Simulation summary

HSE run on Cl substituting for O in a stack of amorphous HfO2 sandwiched between TaN(001) electrodes, d = 2.0 Å from the electrode's outermost plane, interface 1, 3 Hf + 1 Ta coordination, 8.0×10¹³ cm^-2 (remark: one site in one model) finished: number of Bader electrons that the electrode gains from the defect = 0.36, Bader charge of the Cl atom = -0.73 e
scalar-relativistic r²SCAN run on an isolated pair of neutral Br and Os atoms, lowest electronic state found, spin-unrestricted finished: expectation value of S² (0.8 Å apart) = 0.75, expectation value of S² (0.9 Å apart) = 0.75, expectation value of S² (1 Å apart) = 3.76, expectation value of S² (1.1 Å apart) = 0.76, expectation value of S² (1.2 Å apart) = 0.76, expectation value of S² (1.3 Å apart) = 0.76
PBE0-D3(BJ)//ωB97X-D3(BJ) run on gas-phase dissociative electron capture by NiCl2(AsH3) producing the rearrangement ion [NiCl(AsH3)]⁻ and a free Cl atom (remark: not checked against measurements) finished: thermochemical threshold energy at 0 K = 1.40 eV
r²SCAN+rVV10 with PBEsol's Born charges and ε∞ run on Ti-site-substituted BaTiO3 in the perovskite structure (5 Sn per 8 f.u.), one quasi-random cell, stress-free, space group Amm2, pseudocubic axes a ≤ b ≤ c, single domain at 0 K and fixed strain (remark: this method missed its lab check) finished: lowest principal static permittivity = 22.7, middle principal static permittivity = 24.5, highest principal static permittivity = 26.3
HSE06-D3(BJ)//r²SCAN+rVV10 run on α-cristobalite SiO2(101) with 4.9 single silanols per nm², reaction O-H* + AlCl3 → O-AlCl2* + HCl (first ligand exchange), 1.63 nm² cell (remark: not checked against measurements) finished: adsorption energy before reaction (negative if bound) = -1.77 eV, reaction energy (from the separated reactants to the separated products) = -1.35 eV, reaction energy (from the separated reactants to the adsorbed products, before desorption) = -1.70 eV, desorption energy of the gaseous product = 0.36 eV
r²SCAN+rVV10 run on Lu-substituted wurtzite AlN (33.3% cation-site substitution), (0001) thin film under -1% biaxial strain, one quasirandom Al32Lu16N48 supercell (remark: this method missed its lab check) finished: electromechanical coupling kt² = 12.2 %
r²SCAN with semicore states run on amorphous In-Ga-Zn oxide (In:Ga:Zn = 10:1:1), Ga atom (bonded to 4 O at 1.80 to 1.88 Å) (the higher in coupling of 2 such), defect-free, quenched sample 4 (remark: such values missed their lab check; a learned potential made the glass) finished: quadrupole coupling C_Q of ⁷¹Ga = 20.7 MHz
r²SCAN run on a-In–Ga–Zn–O with cation ratio In:Ga:Zn = 2:1:3, In atom (bonded to 6 O; 3.81 Å from the defect) at interstitial H (charge -1; as H on metal; nearest metals Zn at 1.7 Å, In at 2.0 Å, Zn at 3.0 Å, In at 3.0 Å and Zn at 3.5 Å) (remark: not checked against measurements; a learned potential made the glass; usually not the lowest form at this charge; without the cell's charged background, about 0.2 eV higher per unit of positive charge; with the core hole its sign may differ) finished: initial-state In 1s binding-energy shift (relative to its element's mean in the defect-free film) = 0.03 eV, initial-state In 1s binding-energy shift (relative to the same atom without the defect) = -0.04 eV